{"formula": "BaAg", "sg": "Pnma", "case": "(010) surface, 7.3 Å film", "xc": "DFT (PBEsol)", "N(E) within ~0.2 eV of EF [states/eV per atom]": 0.742}
{"formula": "CaCl2", "case": "(101) film, about 14 Å thick, with F for the outermost Cl", "xc": "DFT (PBEsol)", "mean nearest-neighbour distance [Å]": 2.520, "height difference Δz between the highest and lowest atoms [Å]": 11.04, "shortest interatomic distance between a substituted site and the remainder of the film [Å]": 2.201}
{"formula": "beta-mercury tetraborate", "xc": "HISS", "theoretical HOMO-LUMO energy gap ΔEHL [eV]": 4.559}
{"formula": "rhombohedral Ti4C3Bi", "sg": "#166", "case": "(11-20)-oriented surface, slab thickness = 4.7 Å", "xc": "DFT (PBEsol)", "surface energy [J/m^2]": 2.61}
{"formula": "monoclinic NiAu2", "sg": "#12", "case": "(001)-oriented surface, slab thickness = 20.1 Å", "xc": "DFT (r2SCAN)", "magnetization M [μ_B/atom]": 0.20}
{"formula": "LaAuZnAs2", "sg": "P3m1", "case": "neutral Zn vacancy, 45-atom cell", "xc": "vdW-DF-C09", "N(E) within ~0.4 eV of EF [states/eV per atom]": 0.190}
{"formula": "monoclinic Ga6PAs2Sb3", "sg": "#8", "case": "neutral missing Ga atom (next to 2 As and 2 Sb), pure-element reservoirs, 36-atom supercell", "xc": "PET-OMat-S+D3(BJ) (machine-learned potential)", "formation energy E_f [eV]": 2.00}
{"formula": "cubic dizirconium carbide", "case": "(001)-oriented surface, slab thickness = 9.3 Å", "xc": "DFT (r2SCAN)", "surface energy [J/m^2]": 1.84}
{"formula": "orthorhombic RuSbP", "sg": "#31", "case": "(100)-oriented surface, slab thickness = 12.1 Å", "xc": "HSEsol", "remark": "doubtful: it includes the strain energy of another functional's geometry", "surface energy [J/m^2]": 1.76}
{"formula": "NaCl-type stannous telluride", "case": "Ir at the Sn position, 1 of 16 replaced", "xc": "HSE06+SOC", "remark": "doubtful", "cell spin magnetic moment [μ_B]": 0.991, "maximum local spin moment [μ_B]": 0.368}
{"formula": "triclinic Sn7Ge5Si4", "sg": "#1", "case": "neutral Sn antisite on the Ge site (next to 1 Ge and 3 Sn), 32 atoms per supercell", "xc": "hybrid DFT (HSE06)", "theoretical HOMO-LUMO energy gap ΔEHL [eV]": 0.090}
{"formula": "SrAg9Zn3", "sg": "P-1", "case": "neutral Ag vacancy (12-fold site), 26-atom cell, from the pure elements", "xc": "DFT (PBEsol)", "formation energy E_f [eV]": 0.94}
{"formula": "tetragonal MgSc14Hf", "sg": "#123", "xc": "HISS", "N(E) within ~0.4 eV of EF [states/eV per atom]": 1.106}
{"formula": "TiMoGe4", "sg": "F222", "xc": "DFT (PBEsol)", "N(E) within ~0.4 eV of EF [states/eV per atom]": 0.487}
{"formula": "Ga12Sn3Sb6TeS2", "sg": "Fmm2", "xc": "MACE-MPA-0+D3(BJ) (machine-learned potential)", "incompressibility [GPa]": 51}
{"formula": "Fe3Co", "sg": "P4/nmm", "case": "(100) surface, 4.2 Å film", "xc": "hybrid DFT (HSE06)", "remark": "doubtful: it includes the strain energy of another functional's geometry", "surface energy [J/m^2]": 2.40}